Simulation summary

rearranged form of amorphous Si3N4 with F and NH, recoil ejection of SiF from the surface, kick along the outward normal to the group SiF as a whole, which has 3 Si-N bonds to the surface and whose Si lies 1.49 Å below the highest atom, 1.16 nm² cell at 0 K, one trajectory after a recoil of 16.52 eV by r2SCAN molecular dynamics (remark: a learned potential made the glass) => force pulling the SiF back (at 6.61 fs) 7.73 eV/Å, force pulling the SiF back (at 13.58 fs) 9.27 eV/Å, force pulling the SiF back (at 22.93 fs) 5.33 eV/Å, force pulling the SiF back (at 33.41 fs) 2.37 eV/Å, force pulling the SiF back (at 46.91 fs) 1.89 eV/Å, force pulling the SiF back (at 63.41 fs) 1.59 eV/Å
F-terminated Si(100)-(2×1) (one F per dimer atom), recoil ejection of SiF from the surface, kick 25° from the outward normal at a random open azimuth to the group SiF as a whole, which has 3 Si-Si bonds to the surface and whose Si lies 1.51 Å below the highest atom, 1.18 nm² cell at 0 K, one trajectory after a recoil of 8.762 eV by r2SCAN molecular dynamics => force pulling the SiF back (at 10.4 fs) 3.34 eV/Å, force pulling the SiF back (at 20.09 fs) 4.23 eV/Å, force pulling the SiF back (at 33.67 fs) 2.30 eV/Å, force pulling the SiF back (at 52.88 fs) 1.28 eV/Å, force pulling the SiF back (at 70.94 fs) 0.91 eV/Å, force pulling the SiF back (at 95.08 fs) 0.63 eV/Å